First-principles data

* tetragonal ZrNiSi(001) surface (P4/nmm), 12.7 Å film: hybrid DFT (HSE06) calculated energy gap 0.0 eV
* monoclinic BaH4O2Br2(001) surface (C2/c), 7.6 Å film: HSE12s calculated energy gap 5.7 eV
* SiGeC2 (P-4m2): evGW@r2SCAN calculated energy gap 2.2 eV
* orthorhombic BaTeS3(001) surface (Pnma), 16.5 Å film: HISS calculated energy gap 3.2 eV
* tetragonal Ga2AlNP2(100) surface (I-4m2), 5.5 Å film: hybrid DFT (HSE06) calculated energy gap 1.0 eV
* orthorhombic Ag2SiTe3(010) surface (Cmc21), 3.8 Å film: DFT (r2SCAN) calculated energy gap 1.5 eV
* monoclinic Pb2PdCl6(001) surface (P21/c), 16.1 Å film: HISS+SOC calculated energy gap 3.5 eV
* monoclinic MgAg2SnSe4 (C2): r2SCAN-L calculated energy gap 0.6 eV